Calculated properties

Crystal	Space group	System	Theory	Density of states within about 0.4 eV of the Fermi level [states/eV per atom]	Spin polarisation near the Fermi level [%]	Net spin moment of the cell [μB]	Largest spin moment on one atom [μB]
tetragonal Ti₃Mn₂	P4/mmm	Re substitutional on Mn (site 1 of 2), 1 out of 16	BEEF-vdW	1.249	-20.08	5.713	1.006